compound & space group & case & method & remark & result \\
\hline
α-cristobalite SiO2(101) with 4.9 Q³ silanols/nm² & - & Sb atom (in C6H18ClSb2Si2; bonded to Cl and Sb, and to O of the surface) of the adsorbed product of the step O-SbCl2* + Sb(SiMe3)3 → O-SbCl(Sb(SiMe3)2)* + SiMe3Cl (earlier: SbCl3 binds at O-H and loses Cl as HCl), areal coverage of 0.61 per square nanometer & r2SCAN on r2SCAN+rVV10 geometries & the product may have lower forms; less sure, as electrons probably drifted into a level that the hole pulls down & Bader charge of Sb with the core hole (hole charge included) 1.41 e; increase in the adsorbate's Bader electron population with the core hole (an overestimate of the charge transfer) 0.21 \\
Sb substituting for Ru in amorphous Ru72B28 & - & averaged over sites & r2SCAN & a learned potential made the glass & Bader charge of Sb 0.54 e; Bader volume of Sb 15.6 Å^3; on-site magnetic moment of Sb 0 μB; first-neighbour distance of the Sb atom 2.52 Å \\
molybdenum hemicarbide & Pbcn & diffusion of interstitial Sb, a < c < b & r2SCAN & - & Q_B(Sb, TS) from Bader charge analysis 0.06 e; μ(Sb) at the transition state 0 μB; saddle-point relaxation volume 22.8 Å^3; shortest Sb-Mo interatomic distance at the saddle point 2.40 Å; shortest Sb-C interatomic distance at the saddle point 2.78 Å \\
Ta5N6 & P63/mcm & Sb on Ta's site, the lowest of the inequivalent sites & r2SCAN & - & Bader charge on Sb 2.09 e; atomic magnetic moment of antimony 0 μB; relaxation volume 7.0 Å^3; closest Sb-N contact 2.18 Å \\